Computed values

When monoclinic RbCrCl3(110) surface [C2/c] (d_slab = 12.0 Å) is calculated with PBEsol (remark: not the ground state), the largest on-site spin moment is 3.477 μB.

When substitutional tellurium on the sulfur site (Te_S) (site 1 of 3) in hexagonal BeLa3AlS7 [P6_3] (substituted fraction x = 1/28) is calculated with r2SCAN, the unit-cell edge length a is 10.25 Å, the lattice constant c is 6.039 Å, the ⟨dNN⟩ at the dopant site is 2.362 Å and the atomic volume change ΔΩ/Ω0 is 1.864 %.

When orthorhombic La2Sb(001) surface [Pnma] (d_slab = 5.2 Å) is calculated with HSE12, the WF is 2.81 eV.

When substitutional silver on the magnesium site (Ag_Mg) in hexagonal MgCu2 [P6_3/mmc] (substituted fraction x = 1/12) is calculated with HSE06, the DOS within ~0.4 eV of EF is 0.289 states/eV per atom.

When tetragonal SrCo2Sb2 [I4/mmm] is calculated with BEEF-vdW, the theoretical Eg is 0.00 eV.

We ran HSE06 on cubic Na2LiRhH6(110) surface [Fm-3m] (d_slab = 7.6 Å) and found that its geometric slab thickness excluding atomic radii is 7.496 Å and its minimum nearest-neighbour distance is 1.612 Å.

We ran PET-OMat-S (machine-learned potential) on substitutional silver on the iron site (Ag_Fe) in monoclinic FeCo8Ni [Pm] (substituted fraction x = 1/4) and found that its ΔE_sub is 1.35 eV.

We ran PET-OMAD-S (machine-learned potential) on tetragonal Sr2LiPd4Sb3 [P-4m2] and found that its V/N is 21.9 Å³/atom.

When a nanosheet of monoclinic PdCuBr6 [C2/m] (1L) is calculated with rVV10, the largest on-site spin moment is 0.433 μB.

We ran rVV10 on substitutional germanium on the tellurium site (Ge_Te) in tetradymite-type Sb2SeTe2 [R-3m] (substituted fraction x = 1/14) and found that its ΔE_sub is 1.34 eV.

When a sheet of Sn2ZnO3 [Pmn21] (1 layer) is calculated with r2SCAN (remark: doubtful: it includes the strain energy of another functional's geometry), the ΔHf is -1.29 eV/atom.

We ran HISS on trigonal InGa2AlP4(11-20) surface [P3m1] (d_slab = 3.9 Å) (remark: doubtful: it includes the strain energy of another functional's geometry) and found that its specific surface energy is 0.65 J/m2.